{"formula": "Li13Ni2N4", "sg": "P3m1", "xc": "r²SCAN", "volume per atom [Å³/atom]": 13}
{"formula": "tetragonal vanadium iron carbide (VFeC)", "sg": "P4/nmm", "xc": "r²SCAN", "volume per atom [Å³/atom]": 10}
{"formula": "rhombohedral Cs3Sb2Te3", "sg": "R3", "xc": "r2SCAN+rVV10", "volume per atom [Å³/atom]": 47}
{"formula": "cubic cesium palladium fluoride (CsPdF3)", "sg": "Pm-3m", "xc": "r²SCAN", "volume per atom [Å³/atom]": 17}
{"formula": "monoclinic lithium zirconium titanium oxide (Li4ZrTiO6)", "sg": "C2", "xc": "r²SCAN", "volume per atom [Å³/atom]": 10}
{"formula": "hexagonal molybdenum beryllium carbide (MoBe4C3)", "sg": "P63/mmc", "xc": "r²SCAN", "volume per atom [Å³/atom]": 8}
{"formula": "monoclinic ZrScEuLaO6", "sg": "P21", "xc": "r²SCAN", "volume per atom [Å³/atom]": 14}
{"formula": "rhombohedral intermetallic Sr3Pt17Au5", "sg": "R-3m", "xc": "r²SCAN", "volume per atom [Å³/atom]": 19}